Compound	Theory	Modulus of rigidity [GPa]	Young modulus [GPa]
trigonal Na<sub>4</sub>Ti<sub>5</sub>O<sub>12</sub>	DFT-r2SCAN	68	178